First-principles data

Task: estimate the r2SCAN+rVV10 with HSE06 band edges result for PtGe2 (101) [Pnnm]/MgO (100) [Fm-3m], lattice match 2 (remark: this method failed a lab check: a barrier's change between two metals on one substrate).
Answer: electron injection barrier 3.69 eV and hole injection barrier 3.00 eV

Task: estimate the r2SCAN with HSE06 band edges result for the Ca5Ge3/Ge (100) metal-semiconductor junction.
Answer: electron injection barrier 0.377 eV and hole injection barrier 0.276 eV

Q: What does r2SCAN with HSE06 band edges give for Ga on BeTe(001) (remark: this method failed a lab check: a barrier's change between two contacts on one III–V crystal; this method failed a lab check: a barrier's change between two nitrides or other such compounds on Si or Ge)?
A: The electron injection barrier is 1.64 eV and the hole injection barrier is 0.766 eV.

Task: estimate the r2SCAN+rVV10 with HSE06 band edges result for Pt (111) [Fm-3m]/Ge2Sb2Te5 (0001) [P-3m1] (remark: this method failed a lab check: a barrier's change between two metals on one substrate).
Answer: electron injection barrier 0.203 eV and hole injection barrier 0.130 eV

Q: What does r2SCAN+rVV10 with HSE06 band edges give for IrGe (001) [Pnma]/MgTe (11-20) [P63mc] (remark: this method failed a lab check: a barrier's change between two metals on one substrate)?
A: The electron injection barrier is 1.85 eV and the hole injection barrier is 1.26 eV.

Task: estimate the r2SCAN+rVV10 with HSE06 band edges result for MoTe2 (001) [P21/m]/BaSnF6 (11-20) [R-3] (remark: this method failed a lab check: a barrier's change between two metals on one substrate).
Answer: electron injection barrier 1.45 eV and hole injection barrier 6.30 eV

Q: What does r2SCAN+rVV10 with HSE06 band edges give for CaTi2O4 (001) [Cmcm]/Si3Ge (210) [P-4m2] [diamond structure (310)] (remark: this method failed a lab check: a barrier's change between two metals on one substrate)?
A: The electron injection barrier is 0.706 eV and the hole injection barrier is 0.119 eV.

Task: estimate the r2SCAN+rVV10 with HSE06 band edges result for V(110) on SrF2(111) (fluorite structure).
Answer: electron injection barrier 2.30 eV

Q: What does r2SCAN with HSE06 band edges give for the Er/InAs (100) metal-semiconductor junction (remark: this method failed a lab check: a barrier's change between two contacts on one III–V crystal; this method failed a lab check: a barrier's change between two nitrides or other such compounds on Si or Ge; 4f levels left out)?
A: The electron injection barrier is -0.734 eV and the hole injection barrier is 0.983 eV.

Task: estimate the r2SCAN+rVV10 with HSE06 band edges result for Ac (111) [Fm-3m]/LiCl (100) [Fm-3m], lattice match 2 (remark: this method failed a lab check: a barrier's change between two metals on one substrate).
Answer: electron injection barrier 2.24 eV and hole injection barrier 5.65 eV

Q: What does r2SCAN+rVV10 with HSE06 band edges give for monolayer HfS2 on W(111) (remark: the sheet didn't stay whole; this method failed a lab check: a barrier's change between two contacts, against spectra)?
A: The electron injection barrier is 0.346 eV and the hole injection barrier is 1.71 eV.

Task: estimate the r2SCAN with HSE06 band edges result for the Sr/SiGe (110) metal-semiconductor junction.
Answer: electron injection barrier 0.674 eV and hole injection barrier 0.360 eV

Task: estimate the r2SCAN+rVV10 with HSE06 band edges result for PtCoO2 (01-12) [R-3m]/InSb (110) [F-43m] (remark: this method failed a lab check: a barrier's change between two metals on one substrate).
Answer: electron injection barrier -0.227 eV and hole injection barrier 0.315 eV

Task: estimate the r2SCAN+rVV10 with HSE06 band edges result for PdCoO2 (01-12) [R-3m]/CdCN2 (11-20) [R-3m] (remark: this method failed a lab check: a barrier's change between two metals on one substrate).
Answer: electron injection barrier 2.20 eV and hole injection barrier 1.40 eV

Q: What does r2SCAN+rVV10 with HSE06 band edges give for ZrH2 (112) [I4/mmm]/AlN (11-20) [P63mc] (remark: this method failed a lab check: a barrier's change between two metals on one substrate)?
A: The electron injection barrier is 2.22 eV and the hole injection barrier is 3.43 eV.

Q: What does r2SCAN+rVV10 with HSE06 band edges give for Cmcm NbB(010) on Fd-3m Si(110) (remark: this method failed a lab check: a barrier's change between two metals on one substrate)?
A: The electron injection barrier is 0.809 eV and the hole injection barrier is 0.307 eV.